## MgCdCu2O4 in Pm, No. 6, Pm order with 62% unlike pairs
PBE+D3 results
remark: doubtful: it includes the strain energy of another functional's geometry
total energy minus that of the Pm configuration in which 46% of pairs are unlike: -0.109 meV atom⁻¹

## GaB2N3 in Imm2, No. 44, +1.6% biaxial strain in the (001) plane, other dimensions held
HSE06@PBE results
computed minimum vertical band gap: 4.500 eV

## W2MoO9 in Cmmm
PET-OMat-S (machine-learned potential) results
bulk modulus K: 164 GPa

## Mg17Gd2Tc4 in I-42m, No. 121
PBE+U results
mean atomic volume: 22.4 Å³ per atom